Compound, Symmetry, Functional, Remark, Result, lab value
tetragonal BiAl2P, #122, HSE06, -, electronic permittivity 10.4; refractive index 3.22; birefringence 0.002; reflectance below the gap 0.277; electronic polarisability 18.3 Å³ per formula unit, -
Ga2TaSbO8, Cmmm, HSE06, -, electronic permittivity 4.17; refractive index 2.04; birefringence 0.206; reflectance below the gap 0.117; electronic polarisability 15.9 Å³ per formula unit, -
triclinic silver(II) disulfate (AgS2O7), #2, r²SCAN and HSE06, -, electronic permittivity 3.30; ionic permittivity 4.01; refractive index 1.82; birefringence 0.494; reflectance below the gap 0.084; electronic polarisability 15.8 Å³ per formula unit, -
Li2TiF6, P42/mnm, HSE06, -, electronic permittivity 2.28; refractive index 1.51; birefringence 0.021; reflectance below the gap 0.041; electronic polarisability 6.77 Å³ per formula unit, -
tetragonal Ruddlesden-Popper Hf2Sr3O7, #139, r2SCAN, -, electronic permittivity 3.89; ionic permittivity 101; refractive index 1.97; birefringence 0.011; reflectance below the gap 0.107; electronic polarisability 20.7 Å³ per formula unit, -
triclinic calcium pyroniobate (Ca2Nb2O7), #2, r2SCAN, -, electronic permittivity 3.47; ionic permittivity 6.88; refractive index 1.86; birefringence 0.123; reflectance below the gap 0.091; electronic polarisability 17.5 Å³ per formula unit, "Ca2Nb2O7 (P21): refractive index 1.97 (single crystal, least principal value)"
Li2MnSiO4, Pnma, HSE06, -, electronic permittivity 2.82; refractive index 1.68; birefringence 0.045; reflectance below the gap 0.064; electronic polarisability 7.61 Å³ per formula unit, -
rhombohedral Sr2CaP2O8, #166, r2SCAN, has imaginary modes, electronic permittivity 2.98; refractive index 1.73; birefringence 0.014; reflectance below the gap 0.071; electronic polarisability 15.3 Å³ per formula unit; highest polar longitudinal frequency 1197 cm-1, -